Simulation summary

formula & space group & system & method & average volume per atom [Å³/atom] \\
\hline
Nb2C & P-3m1 & under biaxial strain of +1.6% in the (10-10) plane & MS-B86bl & 14.3 \\
NiIrZrCd & F-43m & - & SevenNet-l3i5 (machine-learned potential) & 16.9 \\
Hf2Se & P63/mmc & - & LAK & 21.5 \\
ZnCo4Nb3 & R-3m & - & HSE & 14.2 \\
Hg4CdSTe4 & Imm2 & - & PBEsol+D3(BJ) & 32.2 \\
Pd2HfMg & Fm-3m & under biaxial strain of +3% in the (111) plane & r²SCAN & 17.6 \\
AlZnBO4 & I-4 & at p = 8 GPa & DFT-LDA & 9.4 \\
Hg6SSeTe4 & P3m1 & - & r²SCAN & 32.9 \\